Simulation summary

tetragonal Sr₃GeO₅ (space group I4/mcm), In_Ge, 1 out of 4 by mBJ -> net spin magnetisation per cell 1 μ_B, maximum site-projected spin moment 0.241 μ_B
tetragonal SrY₂F₈ (space group P4/mmm), S_F, 1 out of 24 by LDA -> net spin magnetisation per cell 1 μ_B, maximum site-projected spin moment 0.803 μ_B
cubic Cs₂MoBr₆ (space group Fm3̄m), In_Mo, 1 out of 4 by HSE06 -> net spin magnetisation per cell 5 μ_B, maximum site-projected spin moment 1.534 μ_B
monoclinic ScGaAl₆N₈ (space group Pm), V_Al× (site 5 of 6), periodic cell with 32 atoms by TPSS -> net spin magnetisation per cell 3 μ_B, maximum site-projected spin moment 0.510 μ_B